Computed values

formula & symmetry & theory & result \\
\hline
BaPt2Zn3 & Cmcm & r2SCAN & elastic constant (C44) 50.6 GPa; elastic constant (C55) 28.2 GPa; elastic constant (C66) 17.0 GPa \\
Y$_6$In$_2$BO & Fm$\bar{3}$m & r2SCAN & field gradient Vzz (Y) -13.3 ×10²¹ V/m²; field gradient's asymmetry (Y) 0.00; field gradient Vzz (In) 0.00 ×10²¹ V/m²; field gradient Vzz (B) 0.00 ×10²¹ V/m²; field gradient Vzz (O) 0.00 ×10²¹ V/m² \\
LiCeP4O12 & C2/c & r2SCAN+U & gap slope with pressure 1.9 meV/GPa; calculated gap slope with log volume -0.11 eV; calculated least direct gap slope with log volume -0.08 eV; log moment slope with log volume 0.00; hydrostatic bulk modulus 54.6 GPa \\
Pr$_4$O$_4$S$_3$ & Amm2 & r2SCAN & nearest neighbours (S–S) 2.15 Å; nearest neighbours (Pr–O) 2.32 Å; nearest neighbours (Pr–S) 3.07 Å \\
InWO4 & Cmmm & r2SCAN+U & bulk over shear modulus 2.34; longitudinal sound speed 6.38 km/s; transverse sound speed 3.33 km/s; mean sound speed 3.72 km/s; Debye temperature 483 K; minimum lattice thermal conductivity 1.4 W/(m K) \\
Li$_6$Pb$_2$O$_7$ & P$\bar{1}$ & r2SCAN shifted to the HSE06 gap & refractive index at long wavelengths 1.95; electronic permittivity 3.80; refractive index at 589 nm 2.03; birefringence at long wavelengths 0.101; birefringence at 589 nm 0.121; Abbe number 13 \\
GdOs$_2$CP & Cmcm & r2SCAN & sizes of spin moments (with spin-orbit coupling, Gd) 6.93 μB \\
C$_{12}$H$_{22}$ClNO$_4$ & P2$_1$ & r2SCAN+rVV10 & gap slope with pressure -84.6 meV/GPa; calculated gap slope with log volume 1.25 eV; hydrostatic bulk modulus 14.8 GPa \\
C$_{10}$H$_{13}$NaO$_9$ & P$\bar{1}$ & HSE06 & calculated least direct gap 6.71 eV; calculated band gap with spin-orbit coupling 6.69 eV \\
BaBiO3 & C2/m & r2SCAN & permittivity at 633 nm (ε1) 1.6; permittivity at 633 nm (ε2) 5.3 \\
cesium hexachlororuthenate(IV) & Fm-3m & r2SCAN+rVV10 shifted to the HSE06 gap & refractive index at long wavelengths 1.94; electronic permittivity 3.76; refractive index at 589 nm 1.79; onset of direct absorption at 1 per μm 1.90 eV; calculated onset above band gap 0.16 eV; onset of direct absorption at 10 per μm 1.96 eV \\
ordered Mg$_{0.125}$Zn$_{0.875}$ & Fm$\bar{3}$m & r2SCAN & volume 15 Å³ per atom \\
Mg5Au4Ga & P4/mmm & r2SCAN & nearest neighbours (Mg–Au) 2.80 Å; nearest neighbours (Mg–Ga) 2.89 Å \\
MgSc$_3$Hf$_2$N$_6$ & C2/m & r2SCAN & bulk modulus 224 GPa \\
Mo6Fe6C & Fd-3m & r2SCAN & states at the Fermi level 0.72 per eV per atom \\
AcGaAlH & P3m1 & r2SCAN & electrons per atom (filled shells, Ga 4p) 2.4; band centre from the valence band top (filled shells, Ga 4p) -2.09 eV; electrons per atom (filled shells, Al 3p) 1.9; band centre from the valence band top (filled shells, Al 3p) -3.62 eV; electrons per atom (filled shells, H 1s) 1.0; band centre from the valence band top (filled shells, H 1s) -5.32 eV \\